* AcRuIrGe<sub>2</sub> (space group I-4m2, #119): DFT (r2SCAN) 6d-projected local density of states at the Fermi level per eV per actinium atom 0.67, 5f-projected local density of states at the Fermi level per eV per actinium atom 0.088, 4d-projected local density of states at the Fermi level per eV per ruthenium atom 0.48, 5d-projected local density of states at the Fermi level per eV per iridium atom 0.28, 4s-projected local density of states at the Fermi level per eV per germanium atom 0.031, 4p-projected local density of states at the Fermi level per eV per germanium atom 0.20